Simulation summary

1. AlAuCa in P4/nmm, tetragonal: DFT-PBEsol (remark: without LO-TO splitting) top optical phonon 282 cm-1